Calculated properties

When an O atom (bonded to 2 Ga and 1 Zn; 3.17 Å from the defect) at an O vacancy holding two H (charge +2; as one H on metal and a hydroxyl; the missing O was bonded to 1 In, 1 Ga and 1 Zn; nearest metals Ga at 1.8 Å, In at 2.1 Å, Zn at 2.6 Å, Ga at 3.1 Å and Zn at 3.8 Å) in underdense amorphous InGaZnO4 of density 4.75 g/cm³ is calculated with DFT (r2SCAN) (remark: such values missed their lab check; a learned potential made the glass), the ¹⁷O NMR quadrupolar coupling parameter C_Q is 4.85 MHz and the EFG tensor asymmetry is 0.36.